Computed values

At the scalar-relativistic ωB97M-V level, the lithium–neon neutral-atom pair in isolation (lowest state found, referenced to the free atoms) (remark: not checked against measurements) shows an interaction energy at a separation of 0.05 Å of 6307.9 eV, an interaction energy at a separation of 0.07 Å of 4060.1 eV, an interaction energy at a separation of 0.1 Å of 2458.5 eV, an interaction energy at a separation of 0.125 Å of 1746.8 eV, an interaction energy at a separation of 0.15 Å of 1291.4 eV and an interaction energy at a separation of 0.2 Å of 761.6 eV.
According to scalar-relativistic PBE0, the iron–iridium neutral-atom pair in isolation (lowest state found, referenced to the free atoms) (remark: not checked against measurements; lacks spin-orbit coupling, which matters here) has an interaction energy at a separation of 1 Å of 137.6 eV, an interaction energy at a separation of 1.1 Å of 81.13 eV, an interaction energy at a separation of 1.2 Å of 47.37 eV, an interaction energy at a separation of 1.3 Å of 27.34 eV, an interaction energy at a separation of 1.4 Å of 15.59 eV and an interaction energy at a separation of 1.5 Å of 8.798 eV.
According to scalar-relativistic Hartree-Fock, the tellurium–iridium neutral-atom pair in isolation (lowest state found, referenced to the free atoms) (remark: not checked against measurements; lacks spin-orbit coupling, which matters here) has an interaction energy at a separation of 2 Å of 2.180 eV and an interaction energy at a separation of 2.2 Å of -0.119 eV.
At the scalar-relativistic r²SCAN level, the argon–lanthanum neutral-atom pair in isolation (lowest state found, referenced to the free atoms) (remark: not checked against measurements) shows an interaction energy at a separation of 0.25 Å of 10372.8 eV, an interaction energy at a separation of 0.3 Å of 6735.6 eV, an interaction energy at a separation of 0.35 Å of 4536.5 eV, an interaction energy at a separation of 0.4 Å of 3189.1 eV, an interaction energy at a separation of 0.45 Å of 2323.6 eV and an interaction energy at a separation of 0.5 Å of 1733.5 eV.
According to scalar-relativistic MP2, the nitrogen–arsenic neutral-atom pair in isolation (lowest state found, referenced to the free atoms) (remark: not checked against measurements) has an interaction energy at a separation of 1 Å of 31.63 eV, an interaction energy at a separation of 1.1 Å of 15.18 eV, an interaction energy at a separation of 1.2 Å of 5.312 eV, an interaction energy at a separation of 1.3 Å of -0.353 eV, an interaction energy at a separation of 1.4 Å of -3.407 eV and an interaction energy at a separation of 1.5 Å of -4.872 eV.
At the scalar-relativistic MP2 level, the boron–scandium neutral-atom pair in isolation (lowest state found, referenced to the free atoms) (remark: not checked against measurements) shows an interaction energy at a separation of 0.1 Å of 7850.1 eV, an interaction energy at a separation of 0.125 Å of 5526.2 eV, an interaction energy at a separation of 0.15 Å of 4094.6 eV, an interaction energy at a separation of 0.2 Å of 2452.4 eV, an interaction energy at a separation of 0.25 Å of 1560.0 eV and an interaction energy at a separation of 0.3 Å of 1034.7 eV.
At the scalar-relativistic ωB97M-V level, the oxygen–argon neutral-atom pair in isolation (lowest state found, referenced to the free atoms) (remark: not checked against measurements) shows an interaction energy at a separation of 0.1 Å of 10680.2 eV, an interaction energy at a separation of 0.125 Å of 7504.1 eV, an interaction energy at a separation of 0.15 Å of 5545.6 eV, an interaction energy at a separation of 0.2 Å of 3294.9 eV, an interaction energy at a separation of 0.25 Å of 2082.1 eV and an interaction energy at a separation of 0.3 Å of 1380.5 eV.
At the scalar-relativistic r²SCAN level, an isolated pair of neutral He and Hg atoms (lowest electronic state found, relative to the separate atoms) (remark: not checked against measurements) shows an interaction energy at a separation of 0.8 Å of 59.96 eV, an interaction energy at a separation of 0.9 Å of 38.83 eV, an interaction energy at a separation of 1 Å of 25.66 eV, an interaction energy at a separation of 1.1 Å of 17.26 eV, an interaction energy at a separation of 1.2 Å of 11.82 eV and an interaction energy at a separation of 1.3 Å of 8.241 eV.
At the scalar-relativistic PBE0 level, the technetium–antimony neutral-atom pair in isolation (lowest state found, referenced to the free atoms) (remark: not checked against measurements) shows an interaction energy at a separation of 1.4 Å of 47.37 eV, an interaction energy at a separation of 1.5 Å of 30.85 eV, an interaction energy at a separation of 1.6 Å of 19.33 eV, an interaction energy at a separation of 1.8 Å of 6.304 eV, an interaction energy at a separation of 2 Å of 0.678 eV and an interaction energy at a separation of 2.2 Å of -1.492 eV.
At the scalar-relativistic Hartree-Fock level, the fluorine–platinum neutral-atom pair in isolation (lowest state found, referenced to the free atoms) (remark: not checked against measurements; lacks spin-orbit coupling, which matters here) shows an interaction energy at a separation of 1.4 Å of 6.335 eV, an interaction energy at a separation of 1.5 Å of 2.589 eV and an interaction energy at a separation of 1.6 Å of 0.374 eV.
At the scalar-relativistic ωB97M-V level, an isolated pair of neutral Nb and Hg atoms (lowest electronic state found, relative to the separate atoms) (remark: not checked against measurements) shows an interaction energy at a separation of 0.35 Å of 10972.5 eV, an interaction energy at a separation of 0.4 Å of 7550.3 eV, an interaction energy at a separation of 0.45 Å of 5273.4 eV, an interaction energy at a separation of 0.5 Å of 3756.1 eV, an interaction energy at a separation of 0.6 Å of 2056.4 eV and an interaction energy at a separation of 0.7 Å of 1201.2 eV.
At the scalar-relativistic LDA level, an isolated pair of neutral Li and Tl atoms (lowest electronic state found, relative to the separate atoms) (remark: not checked against measurements) shows an interaction energy at a separation of 0.4 Å of 778.2 eV, an interaction energy at a separation of 0.45 Å of 561.8 eV, an interaction energy at a separation of 0.5 Å of 415.3 eV and an interaction energy at a separation of 0.6 Å of 241.1 eV.
At the scalar-relativistic Hartree-Fock level, the magnesium–selenium neutral-atom pair in isolation (lowest state found, referenced to the free atoms) (remark: not checked against measurements) shows an interaction energy at a separation of 1.1 Å of 47.65 eV, an interaction energy at a separation of 1.2 Å of 33.19 eV, an interaction energy at a separation of 1.3 Å of 23.22 eV, an interaction energy at a separation of 1.4 Å of 16.03 eV, an interaction energy at a separation of 1.5 Å of 10.76 eV and an interaction energy at a separation of 1.6 Å of 6.933 eV.
At the scalar-relativistic ωB97M-V level, the zirconium–lead neutral-atom pair in isolation (lowest state found, referenced to the free atoms) (remark: not checked against measurements; lacks spin-orbit coupling, which matters here) shows an interaction energy at a separation of 1.1 Å of 189.2 eV, an interaction energy at a separation of 1.2 Å of 126.4 eV, an interaction energy at a separation of 1.3 Å of 85.50 eV, an interaction energy at a separation of 1.4 Å of 58.21 eV, an interaction energy at a separation of 1.5 Å of 39.69 eV and an interaction energy at a separation of 1.6 Å of 26.68 eV.
According to scalar-relativistic r²SCAN, an isolated pair of neutral Sr and Re atoms (lowest electronic state found, relative to the separate atoms) (remark: not checked against measurements; lacks spin-orbit coupling, which matters here) has an interaction energy at a separation of 1.1 Å of 142.9 eV, an interaction energy at a separation of 1.2 Å of 90.80 eV, an interaction energy at a separation of 1.3 Å of 58.13 eV, an interaction energy at a separation of 1.4 Å of 36.85 eV, an interaction energy at a separation of 1.5 Å of 23.04 eV and an interaction energy at a separation of 1.6 Å of 14.24 eV.
According to scalar-relativistic ωB97M-V, an isolated pair of neutral Mg and Pt atoms (lowest electronic state found, relative to the separate atoms) (remark: not checked against measurements; lacks spin-orbit coupling, which matters here) has an interaction energy at a separation of 1.5 Å of 10.62 eV, an interaction energy at a separation of 1.6 Å of 6.002 eV, an interaction energy at a separation of 1.8 Å of 0.959 eV, an interaction energy at a separation of 2 Å of -1.100 eV and an interaction energy at a separation of 2.2 Å of -1.754 eV.
At the scalar-relativistic CCSD(T) level, the krypton–indium neutral-atom pair in isolation (lowest state found, referenced to the free atoms) (remark: not checked against measurements) shows an interaction energy at a separation of 1.5 Å of 31.22 eV, an interaction energy at a separation of 1.6 Å of 21.98 eV, an interaction energy at a separation of 1.8 Å of 11.04 eV, an interaction energy at a separation of 2 Å of 5.657 eV, an interaction energy at a separation of 2.2 Å of 2.946 eV and an interaction energy at a separation of 2.4 Å of 1.542 eV.
According to scalar-relativistic PBE0, the carbon–cobalt neutral-atom pair in isolation (lowest state found, referenced to the free atoms) (remark: not checked against measurements) has an interaction energy at a separation of 0.8 Å of 47.61 eV, an interaction energy at a separation of 0.9 Å of 24.59 eV, an interaction energy at a separation of 1 Å of 11.95 eV, an interaction energy at a separation of 1.1 Å of 4.723 eV, an interaction energy at a separation of 1.2 Å of 0.599 eV and an interaction energy at a separation of 1.3 Å of -1.608 eV.
At the scalar-relativistic MP2 level, the neon–potassium neutral-atom pair in isolation (lowest state found, referenced to the free atoms) (remark: not checked against measurements) shows an interaction energy at a separation of 1.5 Å of 8.464 eV, an interaction energy at a separation of 1.6 Å of 5.695 eV, an interaction energy at a separation of 1.8 Å of 2.542 eV, an interaction energy at a separation of 2 Å of 1.140 eV, an interaction energy at a separation of 2.2 Å of 0.533 eV and an interaction energy at a separation of 2.4 Å of 0.273 eV.
At the scalar-relativistic PBE0 level, an isolated pair of neutral Br and Sr atoms (lowest electronic state found, relative to the separate atoms) (remark: not checked against measurements) shows an interaction energy at a separation of 0.7 Å of 661.6 eV, an interaction energy at a separation of 0.8 Å of 411.1 eV, an interaction energy at a separation of 0.9 Å of 269.3 eV, an interaction energy at a separation of 1 Å of 181.0 eV, an interaction energy at a separation of 1.1 Å of 122.8 eV and an interaction energy at a separation of 1.2 Å of 84.29 eV.
According to scalar-relativistic ωB97M-V, the neon–nickel neutral-atom pair in isolation (lowest state found, referenced to the free atoms) (remark: not checked against measurements) has an interaction energy at a separation of 0.45 Å of 745.7 eV, an interaction energy at a separation of 0.5 Å of 536.8 eV, an interaction energy at a separation of 0.6 Å of 298.1 eV, an interaction energy at a separation of 0.7 Å of 177.9 eV, an interaction energy at a separation of 0.8 Å of 109.9 eV and an interaction energy at a separation of 0.9 Å of 67.66 eV.
At the scalar-relativistic CCSD(T) level, the silicon–copper neutral-atom pair in isolation (lowest state found, referenced to the free atoms) (remark: not checked against measurements) shows an interaction energy at a separation of 0.5 Å of 790.3 eV, an interaction energy at a separation of 0.6 Å of 459.0 eV, an interaction energy at a separation of 0.7 Å of 269.6 eV, an interaction energy at a separation of 0.8 Å of 154.0 eV, an interaction energy at a separation of 0.9 Å of 89.88 eV and an interaction energy at a separation of 1 Å of 54.12 eV.
According to scalar-relativistic CCSD(T), the technetium–silver neutral-atom pair in isolation (lowest state found, referenced to the free atoms) (remark: not checked against measurements) has an interaction energy at a separation of 2 Å of 1.977 eV and an interaction energy at a separation of 2.2 Å of -0.004 eV.
At the scalar-relativistic CCSD(T) level, the vanadium–zinc neutral-atom pair in isolation (lowest state found, referenced to the free atoms) (remark: not checked against measurements) shows an interaction energy at a separation of 1.2 Å of 36.80 eV, an interaction energy at a separation of 1.3 Å of 24.48 eV, an interaction energy at a separation of 1.5 Å of 11.28 eV, an interaction energy at a separation of 1.6 Å of 7.746 eV, an interaction energy at a separation of 1.8 Å of 3.645 eV and an interaction energy at a separation of 2 Å of 1.486 eV.